Calculations on a Li–Fe defect pair (LiGa–FeGa) in wurtzite GaN (charge -1, spin 3, about Cs symmetry, nucleus: Ga with 4 N at 1.92 to 1.95 Å, 5.23 Å from the atom with the most spin) with HSE06 (remark: a state with opposed spins is lower; not HSE06's ground state) yield an e²qQ/h for ⁶⁹Ga of 14.1 MHz, an electric field gradient asymmetry parameter of 0.72, a local spin population from Voronoi analysis of -0.004 electrons, a s-orbital spin population in the atom's PAW sphere of -0.005 electrons, a p-projected spin magnetization within the atom's PAW sphere of -0.011 electrons and a d-projected spin magnetization within the atom's PAW sphere of 0.010 electrons.
With HSE06, we obtain for a Zr–Li defect pair (ZrGa–LiGa) in β-Ga2O3 (charge +1, spin 1, on the Ga site with 4 O at a mean 1.84 Å and the Ga site with 6 O at a mean 2.00 Å, about C1 symmetry, nucleus: Ga with 6 O at 1.92 to 2.09 Å, 2.02 Å from the atom with the most spin) an e²qQ/h for ⁶⁹Ga of 13.0 MHz, an electric field gradient asymmetry parameter of 0.44, a local spin population from Voronoi analysis of -0.007 electrons, a s-orbital spin population in the atom's PAW sphere of -0.004 electrons and a p-projected spin magnetization within the atom's PAW sphere of -0.007 electrons.